DFT results

Task: estimate the HSE06+D3 result for Ga5Al3Se7S (space group P3m1) (at 0.5 GPa) (remark: doubtful).
Answer: CBM effective mass 0.56 m₀

Task: estimate the WC result for LaSH (space group P-6m2) (under an applied pressure of 6 GPa).
Answer: CBM effective mass 0.36 m₀